Calculated properties

crystal; symmetry; theory; volume [Å^3/atom]
monoclinic Cr₂Ti₄K₂O₁₃; C2/m; PBE+U; 12.8
trigonal GeSi₃; P3m1; GFN1-xTB (tight binding); 22.5